## amorphous Ga-Zn oxide (Ga:Zn = 2:1), H atom (of a hydroxyl; nearest O at 0.973 and 1.98 Å; its O has Zn at 1.93 Å (which has 4 O), Ga at 1.94 Å (6 O)) at interstitial H (charge -1; as a hydroxyl; nearest metals Zn at 2.3 Å, Ga at 2.4 Å, Zn at 2.9 Å, Ga at 2.9 Å and Ga at 3.1 Å)
HSE06 on r2SCAN geometries results
remark: such values missed their lab check, which had only other elements; a learned potential made the glass; metals trap two of the electrons; includes a lasting rearrangement of the glass
quadrupole coupling C_Q of ²H: 0.272 MHz
field-gradient asymmetry η: 0.08

## amorphous In-Ga-Zn oxide (In:Ga:Zn = 5:1:3), H atom (neighbours Zn at 1.77 Å (which has 3 O), In at 1.84 Å (5 O); nearest O at 2.33 and 2.55 Å) at an O vacancy holding one H (charge -1; as H on metal; the missing O was bonded to 4 In; nearest metals In at 1.7 Å, In at 1.8 Å, In at 2.2 Å, In at 2.4 Å and Zn at 3.2 Å)
r2SCAN results
remark: such values missed their lab check, which had only other elements; a learned potential made the glass; it may ionize in a larger cell; metals trap two of the electrons, and in HSE06 such forms are almost never as stable as charge +1
quadrupole coupling C_Q of ²H: 0.043 MHz
field-gradient asymmetry η: 0.51